Simulation summary

## plutonium silicide Pu<sub>3</sub>Si<sub>2</sub> (space group No. 127)
PBEsol results
remark: without LO-TO splitting
highest phonon wavenumber at q = 0 (without LO–TO splitting): 395 cm^-1